Simulation summary

Task: estimate the HISS+SOC result for the (11-20) surface of In4PAsSb2 [P3m1] (8.8 Å film).
Answer: theoretical E_gap 1.65 eV

Task: estimate the r2SCAN meta-GGA result for Al3Ag4 [R3m].
Answer: V/N 16.6 Å3/atom

Task: estimate the PET-OMat-S (machine-learned potential) result for a Mn substitutional on Co in AuPd9Co2 [P4/mmm] (substitution level 1/8).
Answer: ΔE_sub -1.14 eV

Task: estimate the HSE12s result for the (100) facet of PtCs2H4 [P42/mnm] (slab thickness = 12.2 Å).
Answer: theoretical minimum direct band gap 3.965 eV

Q: What does DFT (PBEsol) give for a Ti substitutional on Ca in K2NiF4-type Ca2SiO4 (substitution level 1/10)?
A: The ΔE_sub is 3.80 eV.

Q: What does r2SCAN meta-GGA give for a neutral Al monovacancy in SnAlPt5 [P4/mmm] (28-atom host supercell)?
A: The average outward movement of the atoms coordinating the defect site is -0.103 Å and the greatest distance moved by any host atom is 0.107 Å.

Q: What does r2SCAN meta-GGA give for the (11-20) facet of Zn2MgSrGe2 [P-3m1] (slab thickness = 8.6 Å)?
A: The specific surface energy is 0.67 J m⁻².

Q: What does MACE-MPA-0 (machine-learned potential) give for the (10-10) facet of RhScAs [P-62m] (slab thickness = 11.4 Å)?
A: The specific surface energy is 1.41 J m⁻².

Q: What does r2SCAN+SOC give for a neutral Sn monovacancy in Bi5Sn2Sr4 [P-1] (33-atom host supercell)?
A: The electronic DOS in a window of about ±0.4 eV centered on the Fermi energy is 0.446 states/eV per atom.

Q: What does r2SCAN meta-GGA give for ZnLaPS [R-3m]?
A: The V/N is 23.3 Å3/atom.

Q: What does DD-r2SCANH give for a Sc substitutional on La in pyrochlore-type Zr2La2O7 (substitution level 1/8)?
A: The theoretical maximum gap around the Fermi energy is 6.439 eV and the theoretical occupied-unoccupied gap is 6.439 eV.

Task: estimate the r2SCAN meta-GGA result for a neutral Al-on-Ca antisite in Ca2PdAl3 [R-3m] (24-atom cell).
Answer: electronic DOS in a window of about ±0.4 eV centered on the Fermi energy 0.438 states/eV per atom

Q: What does HSE06 hybrid DFT give for the (010) facet of GaCsCl3 [P-1] (slab thickness = 19.9 Å)?
A: The CBM depth below vacuum is 1.54 eV.

Task: estimate the MS0 result for the (010) facet of Sn4Ru [Ccce] (slab thickness = 11.8 Å) (remark: doubtful: it includes the strain energy of another functional's geometry).
Answer: specific surface energy 0.69 J m⁻²

Q: What does DFT (PBEsol) give for an In substitutional on Al in AlRhHf [Pnma] (substitution level 1/8)?
A: The ΔE_sub is 0.96 eV.

Q: What does SCAN give for a neutral Sn monovacancy (site 1 of 2) in Sn3InAg12 [P4/mmm] (32-atom host supercell) (remark: doubtful)?
A: The electronic DOS in a window of about ±0.4 eV centered on the Fermi energy is 0.317 states/eV per atom.